Calculations on an O atom (bonded to 1 In, 2 Ga and 1 Zn; 2.90 Å from the defect) at an O vacancy (charge +2; the missing O was bonded to 2 In and 1 Ga; nearest metals Ga at 2.1 Å, In at 2.5 Å, In at 2.5 Å, Ga at 2.6 Å and Ga at 3.3 Å) in amorphous InGaZnO4 with LAK on r2SCAN geometries (remark: such values missed their lab check; a learned potential made the glass) yield a nuclear quadrupole coupling constant C_Q of ¹⁷O of 2.11 MHz.